At the harmonic transition-state theory on optB88-vdW//rev-vdW-DF2 level, MoCl5* → MoCl4* + Cl* on Mo(110) already carrying 3.6 × 10¹⁴ CH3/cm² (surface cell area 1.12 nm²) (remark: the same calculation in rev-vdW-DF2 missed its lab check on clean surfaces' barriers; the saddle has no imaginary mode on a rigid slab; the layer rearranges into a higher form than its reference, and a lower one may exist; may be too fast, as any rise to the separated fragments isn't counted) shows a log10 of the reaction probability per collision from the gas (300 °C, if the layer doesn't block it) of 0.0.